Calculated properties

When the point defect Sn(Y) in cubic yttrium sesquioxide (space group Ia-3) (charge -2, spin 1/2, on the Y site with 6 O at a mean 2.28 Å, about C3 symmetry, nucleus: Y with 6 O at 2.25 to 2.32 Å, 5.9 Å from the atom with the most spin, mean of 3 alike) is calculated with hybrid DFT (HSE06) (remark: this charge is never the stable one; the isotropic part lacks core polarization), the principal ⁸⁹Y hyperfine value (smallest in size) is -0.60 MHz, the principal ⁸⁹Y hyperfine value (middle in size) is -0.62 MHz and the principal ⁸⁹Y hyperfine value (largest in size) is -0.90 MHz.